DFT (r2SCAN) run on tetragonal LaFeSiN (#129) finished: electric field gradient (EFG) Vzz at silicon nuclei = -0.97 ×10²¹ V/m², Si quadrupolar asymmetry parameter ηQ = 0.00, electric field gradient (EFG) Vzz at nitrogen nuclei = 0.34 ×10²¹ V/m², N quadrupolar asymmetry parameter ηQ = 0.00, magnitude of CQ(N) = 0.170 MHz, position of the highest-frequency peak in the nitrogen NQR spectrum = 0.127 MHz
DFT (r2SCAN) run on monoclinic Ni2Cu3Au4 (#12) finished: colour parameter L* = 83, a* (CIELAB colour) = 1, CIELAB b* = 6, CIELAB chroma = 6
DFT (r2SCAN) run on tetragonal SrRhCuGe2 (#119) finished: interband imaginary permittivity ε″ at 3 eV = 11, interband imaginary permittivity ε″ at 5 eV = 6.9
DFT (r2SCAN) run on tetragonal RuRhAl2 (#123) finished: volume per atom = 13.2 Å^3/atom
DFT (r2SCAN) run on Na3Pu2SnS6 (C2/m) finished: net magnetic moment μ = 0.75 μB/atom
r2SCAN+rVV10 run on monoclinic K2LiNpSe4 (#10) finished: E_above_hull = 89 meV/atom, cohesive energy = 3.80 eV per atom, mass per unit volume = 4.83 g/cm^3, ΔHf (incl. SOC) = -1.413 eV per atom
r2SCAN+rVV10 shifted to the HSE06 gap run on monoclinic RbK2TlCl4 (#10) finished: photon energy at which the direct absorption coefficient reaches 1 μm⁻¹ = 5.21 eV, theoretical absorption onset relative to the band gap = 0.09 eV, photon energy at which the direct absorption coefficient reaches 10 μm⁻¹ = 5.49 eV, α_dir(589 nm) = 0.00 per μm, photovoltaic efficiency limit of a 0.5 μm film from direct optical transitions = 0.0 %
DFT (r2SCAN) run on NiPd3Se6 (R3) finished: volume per atom = 19.7 Å^3/atom